Within r2SCAN ΔSCF on r2SCAN+rVV10 geometries, a surface Ru atom (bonded to H and 9 Ru; level with the adsorbate-free surface's top heavy atom; one of 4 alike) beside intact adsorbed Hf(NEt2)4 on bare Ru(0001) slab (adsorbate coverage of 0.63 per nm²) (remark: its lab check passed, but had no case like this) is found to have a binding energy of the Ru 3d5/2 photoemission line (zero at the Fermi level, calibrated using one measured line) of 279.67 eV, a Ru 3d5/2 binding energy shift relative to the substrate peak of -0.32 eV, an initial-state term of ΔE$_B$(Ru 3d5/2) relative to the substrate line of -0.28 eV and a final-state component of the Ru 3d5/2 CLS (referenced to the substrate line) of -0.04 eV.